Simulation summary

Compound & Space group & Case & Functional & Remark & Defect formation energy [eV] \\
\hline
Sb2SeSn4Te & Fmm2 & neutral point defect V_Sn (next to 2 Sb, 2 Se and 2 Te), 32-atom cell, from the pure elements & PET-OMAD-S (machine-learned potential) & - & 0.66 \\
Nb7Ru & I4/mmm & neutral point defect V_Ru, 32-atom cell, Nb-rich & r²SCAN+D3(BJ)+SOC & doubtful: it includes the strain energy of another functional's geometry & 3.38 \\
SrLa3Au4 & P4/mmm & neutral Sr-on-La antisite (site 3 of 3), 32-atom cell, from the pure elements & optB86b-vdW & doubtful: it includes the strain energy of another functional's geometry & 0.06 \\
TaNbV2O10 & P1 & neutral V vacancy (5-fold site), 28-atom cell, from the pure elements & r²SCAN+D3(BJ) & doubtful: it includes the strain energy of another functional's geometry & 12.23 \\
Ag3Br6Cs & P1 & neutral point defect V_Ag (6-fold site), 30-atom cell, from the pure elements & PBEsol & - & 1.18 \\
Cd2Zn3SSe4 & C2 & neutral Se vacancy (next to 1 Cd and 3 Zn), 40-atom cell, from the pure elements & r2SCAN & - & 3.46 \\
AlAuCaSr & Amm2 & neutral point defect V_Ca, 24-atom cell, from the pure elements & HSE06 & doubtful: it includes the strain energy of another functional's geometry & 1.75 \\
W4MoSi10 & Immm & neutral Si vacancy (next to 1 Mo, 5 Si and 4 W), 30-atom cell, from the pure elements & r2SCAN & - & 2.73 \\